DFT results

Within PET-MAD-S 1.6+D3(BJ) (machine-learned potential), HgZnAsI in P3m1 is found to have a V/N of 28.9 Å³ per atom.

Pb₃Si₂Sn₃ in #25 was studied in DFT-PBEsol, where its lattice constant a equals 4.408 Å, its unit cell dimension b equals 4.503 Å, its unit cell dimension c equals 13.22 Å, its density ρ equals 6.542 g/cm³, its mean nearest-neighbor separation equals 2.736 Å and its minimum distance from Pb to its nearest neighbors equals 2.708 Å.

Within GFN1-xTB (tight binding), InGaAs2 in P3m1 (-1.5% biaxial strain in the (11-20) plane) is found to have a strain energy Es of 3.162 meV atom⁻¹ and an avg. in-plane stress (+ = tension) of -1.107 GPa.

Within PET-OMat-S (machine-learned potential), CrLi₃S₄ in #215 is found to have a V/N of 26.0 Å³ per atom.

C₆Si₅Sn in #156 ((0001)-plane biaxial strain: +2.4%) was studied in GFN1-xTB (tight binding), where its average electron effective mass equals 0.79 m_e.

Within DFT-PBEsol, C₂HfTi in #166 is found to have a lattice constant a of 3.164 Å, a unit cell dimension c of 15.42 Å, a density ρ of 9.327 g/cm³ and a mean nearest-neighbor separation of 2.214 Å.

Within GFN1-xTB (tight binding), AlIn₅N₆ in #25 is found to have a lowest ω_opt(Γ) (< 0 if imaginary) of 53.46 1/cm.

HfO₈Ta₃ in #12 was studied in SevenNet-l3i5 (machine-learned potential), where its ΔEf equals -2.77 eV per atom.